crystal, system, theory, remark, result
polar Pca2₁ ZrO2 containing Sb on 6.25% of cation sites together with compensating O-site vacancies on 1.56% of O sites, "mechanically free, single SQS configuration Zr30Sb2O63, uniform polarization flip, spacer layers turn polar and polar layers turn into spacers", DFT-r2SCAN, not checked against measurements, "energy barrier to polarisation reversal, ΔE_b 48.8 meV per formula unit; end-point energy difference of the switching path (final minus initial) at fixed dopant arrangement 22.5 meV per formula unit; spontaneous polarization P_s (half the switched charge along c) 43.8 μC/cm2"
wurtzite AlN with Hf on 4.17% of the cation sites and C on 4.17% of the anion sites, "0 GPa, one Al46Hf2C2N46 quasirandom supercell, lowest of the unconstrained ferroelectric switching paths found, 48 formula units", DFT-r2SCAN, not checked against measurements, "energy barrier to polarisation reversal, ΔE_b 79.7 meV per formula unit"
lanthanum- and aluminum-doped Pca2_1 Hf0.5Zr0.5O2 with the two dopants on 3.12% and 3.12% of the cation sites respectively and 1.56% of the O sites vacant for charge compensation, "zero external stress, single Hf15Zr15LaAlO63 SQS cell, concerted ferroelectric switching via tetragonal geometry", HSE06 on r²SCAN+rVV10 geometries, not checked against measurements; the tetragonal structure is distorted, "energy barrier to polarisation reversal, ΔE_b 36.8 meV per formula unit"
polar orthorhombic (Pca21) HfO2 with Gd on 3.12% of the cation sites and Ta on 3.12% of the cation sites, "stress-free, one quasi-random Hf30GdTaO64 cell, uniform polarization reversal with oxygen crossing the cation planes, through Pbcm", HSE06 on r²SCAN+rVV10 geometries, not checked against measurements, "energy barrier to polarisation reversal, ΔE_b 193.5 meV per formula unit"
Pca2₁ HfO2, "(001) thin film, +1% biaxial misfit strain, collective polarization reversal with O²⁻ moving across the cation layers, via space group Pbcm", HSE06 on r²SCAN+rVV10 geometries, not checked against measurements, "energy barrier to polarisation reversal, ΔE_b 205.0 meV per formula unit"
polar Pca2₁ HfO2 containing Ba on 3.12% of cation sites together with compensating O-site vacancies on 1.56% of O sites, "(001)-oriented film at -2% epitaxial strain, biaxial, one Hf31BaO63 special quasirandom structure, uniform switching through the Pbcm phase, oxygen ions passing through the cation planes", DFT-r2SCAN, not checked against measurements, "energy barrier to polarisation reversal, ΔE_b 147.4 meV per formula unit; end-point energy difference of the switching path (final minus initial) at fixed dopant arrangement -0.1 meV per formula unit; spontaneous polarization P_s (half the switched charge along c) 64.3 μC/cm2"
Cr-substituted wurtzite AlN (16.7% cation-site substitution), "0 GPa, one Al40Cr8N48 quasirandom supercell, spatially uniform +P to −P switching through P6_3/mmc", DFT-PBEsol, not checked against measurements; an electronic state is unsure, "energy barrier to polarisation reversal, ΔE_b 98.7 meV per formula unit; end-point energy difference of the switching path (final minus initial) at fixed dopant arrangement 4.4 meV per formula unit"
polar Pca2₁ Hf0.5Zr0.5O2 containing Al on 6.25% of cation sites together with compensating O-site vacancies on 1.56% of O sites, "(111)-oriented film at +2% epitaxial strain, biaxial, one Hf15Zr15Al2O63 special quasirandom structure, uniform switching through the Pbcm phase, oxygen ions passing through the cation planes", DFT-r2SCAN, not checked against measurements, "energy barrier to polarisation reversal, ΔE_b 167.8 meV per formula unit; end-point energy difference of the switching path (final minus initial) at fixed dopant arrangement 12.6 meV per formula unit; spontaneous polarization P_s (half the switched charge along c) 81.2 μC/cm2"